* orthorhombic SrMg2Pt (Cmcm, #63): r²SCAN unscreened plasma energy of the conduction electrons 4.28 eV, smallest principal value of unscreened ħω_p 3.48 eV, lowest volume plasmon energy Ep 7.48 eV, plasmonic figure of merit −ε′/ε″ at 633 nm 0.96, total solar absorptance of an opaque surface 34 %, luminous transmittance of a 10 nm thick film 41 %